Cu2ZnSnSe4 (I-42m), P substituting for Sn, 1 in 4 by DFT (r2SCAN) → substitutional energy 1.91 eV
C₅NbSi₂Ti₂ (P3m1, trigonal), point defect Ge(Si) (site 1 of 2), 1 in 8 by r2SCAN+SOC → substitutional energy 1.18 eV
CoGa₄La₂Ru₃ (C222, orthorhombic), point defect Cu(Ru) (site 2 of 3), 1 in 9 by hybrid DFT (HSE06) → substitutional energy 0.04 eV
O₂Ti(B), vanadium substitutional on titanium (5-fold site), 1 in 12 by DFT (r2SCAN) → substitutional energy 2.14 eV
AlGa₂N₃ (Cc, monoclinic), point defect Cd(Al), 1 in 6 by WC (remark: doubtful: it includes the strain energy of another functional's geometry) → substitutional energy 5.79 eV
CsLa₂O₄Rb (P6̄m2, hexagonal), point defect Sr(La), 1 in 8 by DFT (r2SCAN) → substitutional energy 3.94 eV
Pb5CdS3Se3 (Pmm2), N substituting for S (site 1 of 3), 1 in 6 by DFT (r2SCAN) → substitutional energy 3.76 eV
Ir₄Mg₃Ta (P4/mmm, tetragonal), point defect Fe(Ir), 1 in 16 by DFT (r2SCAN) (remark: doubtful: it includes the strain energy of another functional's geometry) → substitutional energy 1.92 eV
S₂Si (P2₁/c, monoclinic), point defect Pt(Si), 1 in 12 by rVV10 → substitutional energy 3.01 eV
MgO₇S₂ (P1̄, triclinic), vanadium substitutional on sulfur (4-fold site), 1 in 8 by DFT (PBEsol) → substitutional energy -0.97 eV
La2Pd4Ga3Al (C222), Ni substituting for Pd (site 1 of 3), 1 in 12 by MACE-MPA-0 (machine-learned potential) (remark: doubtful) → substitutional energy 0.72 eV
AlGaLa (P6₃/mmc, hexagonal), point defect In(Al), 1 in 8 by DFT (PBEsol) → substitutional energy 0.05 eV
S₂SeZn₃ (P2₁, monoclinic), point defect Al(Zn) (site 2 of 3), 1 in 12 by DFT (LDA) (remark: doubtful: it includes the strain energy of another functional's geometry) → substitutional energy 1.09 eV
AsHf₂Ni₉ (P4/mmm, tetragonal), point defect Nb(Hf), 1 in 8 by N12 (remark: doubtful: it includes the strain energy of another functional's geometry) → substitutional energy 1.15 eV
TiAl2 (I41/amd), Hg substituting for Al (next to 6 Al and 6 Ti), 1 in 16 by DFT (r2SCAN) → substitutional energy 0.93 eV
As₃TeY₄ (Pmmm, orthorhombic), point defect P(Te), 1 in 4 by hybrid DFT (HSE06) (remark: doubtful) → substitutional energy -0.74 eV
Pd6Cu2Ge (C2/m), As substituting for Ge, 1 in 4 by hybrid DFT (HSE06) → substitutional energy 0.52 eV
Li3Tl (Fm-3m), Cd substituting for Tl, 1 in 8 by PET-MAD-S 1.6 (machine-learned potential) → substitutional energy 0.26 eV
ilmenite-type O₃SiZn, point defect Bi(Zn), 1 in 8 by PET-MAD-S 1.6 (machine-learned potential) → substitutional energy 3.59 eV
Ti2IrSi2 (C2/m), Mn substituting for Ir, 1 in 6 by r2SCAN+rVV10 → substitutional energy 1.30 eV
Co₃Si (P6₃/mmc, hexagonal), point defect Mg(Co), 1 in 18 by MS-B86bl (remark: doubtful: it includes the strain energy of another functional's geometry) → substitutional energy 1.32 eV
Hf3Nb4C2N5 (P1), O substituting for N (site 3 of 5), 1 in 10 by GAM (remark: doubtful: it includes the strain energy of another functional's geometry) → substitutional energy -1.87 eV
breyite (CaSiO3) (P-1), Pd substituting for Si (site 2 of 3), 1 in 6 by DFT (r2SCAN) → substitutional energy 10.10 eV
MnPS₃ (C2/m, monoclinic), point defect Sn(Mn), 1 in 6 by rev-vdW-DF2 → substitutional energy 0.78 eV
CSc₂ (P3̄m1, trigonal), point defect W(Sc), 1 in 18 by r2SCAN+SOC → substitutional energy 1.26 eV
AgGaSc (P6₃/mmc, hexagonal), point defect Hf(Sc), 1 in 12 by r2SCAN+SOC (remark: doubtful: it includes the strain energy of another functional's geometry) → substitutional energy 0.67 eV
Pd2Au5Zn (Pbam), Pt substituting for Au (site 3 of 3), 1 in 20 by hybrid DFT (HSE06) → substitutional energy 0.15 eV
BaGa₂GeMn (P2/m, monoclinic), point defect In(Ga), 1 in 12 by DFT (LDA) (remark: doubtful: it includes the strain energy of another functional's geometry) → substitutional energy 0.51 eV
Pb₅SnTe₆ (P3̄m1, trigonal), point defect Bi(Pb) (site 1 of 3), 1 in 15 by BEEF-vdW (remark: doubtful: it includes the strain energy of another functional's geometry) → substitutional energy 1.00 eV
Al₂As₃Ga₃Sb₂ (Cm, monoclinic), point defect Se(As) (next to 1 Al and 3 Ga), 1 in 9 by hybrid DFT (HSE06) (remark: doubtful: it includes the strain energy of another functional's geometry) → substitutional energy 0.73 eV
Cd₃Mg₂STe₄ (Cm, monoclinic), point defect Au(Mg), 1 in 6 by DFT (r2SCAN) → substitutional energy 3.13 eV
CoLa₆Te₂ (P31m, trigonal), point defect Ba(La) (13-fold site), 1 in 18 by MS-B86bl (remark: doubtful: it includes the strain energy of another functional's geometry) → substitutional energy 0.67 eV